{"formula": "surface-bound TiCl₄ on silicon-terminated C54-TiSi₂(111)", "xc": "r2SCAN+rVV10//rev-vdW-DF2", "remark": "the same calculation in rev-vdW-DF2 missed its lab check", "adsorption energy (negative if bound) [eV]": -0.77, "formation energy (against Ti(s), HCl(g) and H2(g)) [eV]": -5.81}
{"formula": "bare TiN(100) versus amorphous Al2O3 with 7.2 OH per nm²", "case": "initial uptake of bis(cyclopentadienyl)dihydridomolybdenum after the inhibitor acetic acid (100 Pa; a layer with a one-molecule gap in each cell wherever it stays), precursor at 10 Pa", "xc": "transition-state theory on optB88-vdW//r2SCAN+rVV10 (no better than guessing on published processes)", "remark": "r2SCAN+rVV10 missed its lab check on sticking probabilities; first steps on ideal surfaces, not a film's selectivity; one patch of a glass that a learned potential made; the limits are for a further step that takes 1 s or no time; the slab has a lower form; this approach missed its lab check on selectivity; uptake on Al2O3 is rough; uptake on TiN(100) is rough", "lower limit of log10 of the uptake rate on TiN(100) over that on Al2O3 (150 °C)": -14.5, "lower limit of log10 of the uptake rate on TiN(100) over that on Al2O3 (250 °C)": -14.2, "lower limit of log10 of the uptake rate on TiN(100) over that on Al2O3 (350 °C)": -14.0, "upper limit of log10 of the uptake rate on TiN(100) over that on Al2O3 (150 °C)": 27.8, "upper limit of log10 of the uptake rate on TiN(100) over that on Al2O3 (250 °C)": -0.5, "upper limit of log10 of the uptake rate on TiN(100) over that on Al2O3 (350 °C)": 1.7}